Computed values

According to hybrid DFT (HSE06), Li3Co(CO3)(PO4) (space group P21/m, monoclinic) has a calculated band gap of 4.87 eV.

According to hybrid DFT (HSE06), AuCr2Te4 (space group Fd-3m, cubic) has a calculated band gap of 0.00 eV.